First-principles data

monoclinic Y2SbTe in C2/m, No. 12 / PBEsol / cell volume per atom: 28.4 Å3/atom
trigonal SrSbPO6 in P312, No. 149 / AM05 / formation energy: -2.07 eV atom⁻¹
Hg2Zn2Se3Te in Cm, on the lattice of Cd2Zn2Se3Te / r2SCAN / min. optical phonon freq. at Γ (imag. as negative): 19.20 cm^-1
antiperovskite Sr3SnO in Pm-3m / MACE-MPA-0 (machine-learned potential) (remark: without LO-TO splitting) / maximum zone-center phonon frequency (no LO-TO splitting): 218 cm^-1
tetragonal LuPtGe3 in I4mm, No. 107 / r2SCAN / formation energy: -0.45 eV atom⁻¹
cubic AuMgCuZn in F-43m, No. 216 / PET-OMat-S (machine-learned potential) / VRH shear modulus G: 20.79 GPa / Young's modulus E in the Hill approximation: 58.21 GPa / elastic tensor component C11: 97.55 GPa / elastic tensor component C12: 97.17 GPa / elastic tensor component C44: 68.37 GPa / Voigt-Reuss-Hill Poisson ratio ν_VRH: 0.400
trigonal ZrTiSnS6 in P3m1, No. 156 / r2SCAN+rVV10 / computed direct gap E_g,dir: 0.768 eV
cubic HfNb3CN3 in Pm-3m, No. 221 / PET-OMAD-S (machine-learned potential) (remark: without LO-TO splitting) / maximum zone-center phonon frequency (no LO-TO splitting): 544 cm^-1